When YTiNO2 (I212121) is calculated with DFT-r2SCAN, the low-frequency dielectric constant is 124.4.